According to r²SCAN, MgSc2ZrO (P4/mmm) (remark: without LO-TO splitting) has a highest optical phonon frequency at Γ of 454 cm^-1.
At the MACE-MPA-0 (machine-learned potential) level, tetragonal calcium ruthenium nickel silicide CaRuNiSi2 (I-4m2) shows a Hill-averaged shear modulus G_H of 56.43 GPa, a Hill Young's modulus E_H of 144.2 GPa, an elastic stiffness c11 of 180.9 GPa, an elastic stiffness c12 of 69.22 GPa, an elastic stiffness c13 of 78.14 GPa and an elastic stiffness c33 of 162.3 GPa.
At the r²SCAN level, orthorhombic Cu2GeSe3 ((010) in-plane biaxial strain of -0.5%) shows a computed electronic band gap of 0.0 eV. Experimentally, unstrained Cu2GeSe3 (Imm2) has a band gap of 0.78 eV (direct).
According to vdW-DF3-opt2, hexagonal Li-Pt compound Li5Pt (P-62m) has an elastic stiffness c33 of 77.76 GPa, an elastic stiffness c44 of 13.34 GPa, an isotropic Poisson ratio (VRH) of 0.321, an aggregate compressional wave velocity V_P of 3.499 km s⁻¹, a shear sound speed (polycrystalline) of 1.795 km s⁻¹ and a Debye temperature Θ_D from the average sound velocity of 242.6 K.
At the PBEsol level, orthorhombic Ta-V-Mo compound TaV2Mo3 (Cmmm) (remark: without LO-TO splitting) shows a highest optical phonon frequency at Γ of 292 cm^-1.
At the r²SCAN level, orthorhombic PbSn2S2Se (Cmc2_1) shows an atomic volume of 28 A^3/atom.
According to LDA, trigonal Cr-Fe-Ir compound CrFe2Ir9 (P-3m1) has a DOS within ~0.4 eV of E_F of 1.219 states/eV per atom, a spin polarisation near the Fermi level of 7.70 % and a highest spin magnetic moment among all atomic sites of 1.716 μ_B.
At the evGW@r2SCAN level, orthorhombic Ga3AlSb2As2 (Pmm2) shows a computed electronic band gap of 1.0 eV.
According to MACE-MPA-0 (machine-learned potential), tetragonal BaPdSiGe2 (I4mm) ((100) in-plane biaxial strain of +3%) (remark: without LO-TO splitting) has a highest optical phonon frequency at Γ of 237 cm^-1.
At the PBEsol level, orthorhombic titanium niobium silicide TiNbSi4 (F222) shows an aggregate compressional wave velocity V_P of 8.325 km s⁻¹, a shear sound speed (polycrystalline) of 5.134 km s⁻¹ and a Debye temperature Θ_D from the average sound velocity of 698.0 K.
According to PET-MAD-S 1.6 (machine-learned potential), tetragonal Y-Zr-Rh-Pt compound YZr2Rh2Pt (I4/mmm) has a K_0 of 124 GPa.
According to PBEsol, tetragonal Al-La-Y compound AlLa2Y (P4mm) has a K_0 of 37 GPa.